DFT results

| crystal | system | theory | remark | isotropic hf interaction constant a of ⁶⁹Ga [MHz] | ⁶⁹Ga anisotropic hyperfine parameter b (A∥ = a + 2b) [MHz] |
|---|---|---|---|---|---|
| GaN | H_{i} defect, charge 0, spin 1/2, about C3v symmetry, nucleus: Ga with 4 N at 1.95 to 1.98 Å and 1 H at 2.05 Å, 2.05 Å from the atom with the most spin, mean of 3 alike | DD-PBE0 on HSE06 geometries | this charge is never the stable one; the isotropic part lacks core polarization | -73.9 | 3.73 |